Calculated properties

* clean C54-TiSi2(001) with adsorbed BH3, undissociated, 0.64 molecules/nm²: r2SCAN+rVV10 (remark: the thin slab distorts; the surface is metastable, as it has a lower form; a bond of the surface opens) shortest bond from adsorbate B to surface Ti 2.75 Å, shortest bond from adsorbate H to surface Ti 2.08 Å, shortest bond from adsorbate B to surface Si 2.01 Å, largest change in B-H bond length on adsorption 0.070 Å